Calculated properties

Compound, Space group, Case, experiment, Theory, Remark, Result
RhAuSn₂, "P-3m1, No. 164", -, -, DFT (PBEsol), -, electronic DOS in a window of about ±0.4 eV centered on the Fermi energy 0.459 states/eV per atom
CrGaAl₂, "I4/mmm, No. 139", "Fe_Cr, 1 out of 8", -, DFT (PBEsol), -, electronic DOS in a window of about ±0.4 eV centered on the Fermi energy 0.341 states/eV per atom; spin polarisation in the vicinity of the Fermi level -15.30 %; total magnetization of the cell 0.129 μ_B; maximum local spin moment 1.990 μ_B
MgCd6Se6Te, R3m, "neutral Cd vacancy (site 4 of 6), 42-atom cell", -, hybrid DFT (HSE06), "doubtful: the run may have ended in a false, metastable or unconverged electronic or spin state", theoretical widest band gap in the vicinity of the Fermi level 1.211 eV; theoretical gap between the highest occupied and lowest unoccupied levels 0.000 eV
CrMnRuAs, "F-43m, No. 216", -, -, PET-OMat-S (machine-learned potential), without LO-TO splitting, maximum zone-center phonon frequency (no LO-TO splitting) 238 1/cm
(110) TiIr₈ surface, "I4/mmm, No. 139", 23.0 Å thick film, -, OFR2, -, work function φ 5.21 eV
MgTe (magnesium telluride), "P4₂/mnm, No. 136", "(100)-oriented surface, 7.8 Å thick film", -, TASK, -, IP 6.28 eV
(11-20) TaCu₂ surface, "P6/mmm, No. 191", 8.4 Å thick film, -, DFT (PBEsol), -, electronic DOS in a window of about ±0.2 eV centered on the Fermi energy 0.877 states/eV per atom
Tl₂CuAsO₄, "P2₁, No. 4", -, -, AM05, -, theoretical widest band gap in the vicinity of the Fermi level 1.685 eV; theoretical gap between the highest occupied and lowest unoccupied levels 1.685 eV
Sc₄Ru₇Ge₆, "Im-3m, No. 229", "Ir_Ru (6-fold site), 1 out of 14", -, DFT (r2SCAN), -, cell length a 8.114 angstrom; ⟨d⟩ from the doped site to its 6 NNs 2.531 angstrom; per-atom volume change ΔV/V0 0.154 %
AlVO₄ (aluminium orthovanadate), "P2/c, No. 13", "neutral Liᵢ, cell size N_atoms = 24", -, DFT (PBEsol), doubtful, theoretical widest band gap in the vicinity of the Fermi level 1.660 eV
ZrNbNO₃, "P2₁, No. 4", "Hf_Zr, 1 out of 4", -, hybrid DFT (HSE06), -, theoretical widest band gap in the vicinity of the Fermi level 3.776 eV; theoretical gap between the highest occupied and lowest unoccupied levels 3.776 eV
Ba₃Ag₈, "Immm, No. 71", "Li_Ag (site 1 of 4), 1 out of 24", -, r²SCAN+rVV10, -, electronic DOS in a window of about ±0.4 eV centered on the Fermi energy 0.372 states/eV per atom
La3ScZn4, P4/mmm, "(110) surface, 9.8 Å film", -, DFT (r2SCAN), -, work function φ 3.00 eV
(11-20) Ag₂Cu₅ surface, "R-3m, No. 166", 5.3 Å thick film, -, EAM (force field), -, surface energy per unit area 1.17 J/m²
Ti₃Pd₅, "P4/mmm, No. 123", "Sn_Pd (next to 2 Pd and 8 Ti), 1 out of 20", -, optPBE-vdW, -, electronic DOS in a window of about ±0.4 eV centered on the Fermi energy 0.770 states/eV per atom
ScSCl, "Pmmn, No. 59", "atomically thin sheet, 2 monolayers", -, HSE06+D3, -, average nearest-neighbor distance ⟨dNN⟩ 2.522 angstrom; vertical distance between the top and bottom atoms 13.19 angstrom; mean interlayer d-spacing 7.675 angstrom
CsAgBiCl₆, "C2, No. 5", -, -, hybrid DFT (HSE06), -, theoretical Eg 0.00 eV
CaCu2Al, P63/mmc, "(10-10) surface, 7.3 Å film", -, DFT (LDA), -, work function φ 2.83 eV
CaGaAl2, -, "(001) film, about 11 Å thick (on the ordered crystal's own axes), with Sn for the outermost Al", -, v2-sregTM, -, work function φ 4.19 eV
Ba₂AuSb, -, "film with its surfaces parallel to the (110) planes, thickness: approx. 12 Å, indexing: ordered cell, substitution: Bi for outermost Sb", -, DFT (r2SCAN), -, EA 2.48 eV
AlN, P42/mnm, "(110) surface, 16.8 Å film", "AlN (wurtzite, P63mc): electron affinity 1.9 eV (298 K)", DFT (LDA), -, EA 3.49 eV
RbLuO2, P63/mmc, "neutral Lu vacancy, 32-atom cell", -, DFT (LDA), -, theoretical widest band gap in the vicinity of the Fermi level 3.247 eV; theoretical gap between the highest occupied and lowest unoccupied levels 0.000 eV
Ba3Zr2TiO9, P-3m1, "neutral O vacancy (next to 2 Zr), 30-atom cell", -, DFT (LDA), doubtful, total magnetization of the cell 0.367 μ_B; maximum local spin moment 0.048 μ_B
ScGaAlP₃, "C222, No. 21", -, -, PET-OMAD-S (machine-learned potential), -, E_f -0.57 eV atom⁻¹
Ga3AlBAs5, Imm2, "(100) surface, 7.7 Å film", -, sX-LDA, -, EA 4.49 eV
Cd₃HgZn₂Se₆, "Cm, No. 8", "neutral V_Se (next to 2 Cd, 1 Hg and 1 Zn), 36-atom cell, chemical potentials of the pure elements", -, rMS-RPBEl, doubtful: it includes the strain energy of another functional's geometry, formation enthalpy 1.52 eV
GaAl3AsSb3, P3m1, -, -, MACE-MPA-0 (machine-learned potential), -, elastic stiffness coefficient c44 23.16 GPa; ν (Hill average) 0.293; estimated Vickers hardness (empirical correlation) 3.873 GPa; aggregate compressional wave velocity VP 4.509 km s⁻¹; transverse sound velocity vt of the polycrystalline aggregate 2.440 km s⁻¹; elastic Debye temperature θD 265.5 K
BaSr₅Au₄Zn₄As₈, "C2/m, No. 12", -, -, DFT (PBEsol), -, volume 23.7 Å³ per atom
NaC₂O₂, "P2₁/c, No. 14", "neutral V_Na, cell size N_atoms = 40", -, SCAN+rVV10, -, total magnetization of the cell 1 μ_B; maximum local spin moment 0.081 μ_B
PdRh₂PtAg₂, "C2/m, No. 12", -, -, BEEF-vdW, -, volume 16.1 Å³ per atom
(110) RbCl₂F surface, "P4/mmm, No. 123", 14.0 Å thick film, -, WC, -, IP 5.84 eV
AuAl, P4/nmm, "(001) surface, 10.5 Å film", -, r²SCAN+SOC, doubtful, work function φ 4.30 eV